Simulation summary

* B₂CdO₆Sr₂ [C2/m]: DFT (PBEsol) Debye temperature (elastic) 411.1 K
* CuMoRh₂ [I4/mmm]: DFT (r2SCAN) Debye temperature (elastic) 430.6 K
* Sr2AgAs [R-3m]: DFT (PBEsol) Debye temperature (elastic) 189.3 K
* AsCa₄Mg₂Sb₃ [Cm]: DFT (PBEsol) Debye temperature (elastic) 265.3 K, directional harmonic mean hole mass ⟨1/mh*⟩⁻¹ 0.344 mₑ
* CsRbCaH4 [I4mm]: DFT (r2SCAN) Debye temperature (elastic) 237.6 K
* K2InBiCl6 [R3]: DFT (PBEsol) Debye temperature (elastic) 135.0 K
* In₄Pt₃ [Cmmm]: DFT (PBEsol) Debye temperature (elastic) 231.0 K
* AlAs₃B₃Sb [Pm]: PET-OMat-S (machine-learned potential) Debye temperature (elastic) 484.5 K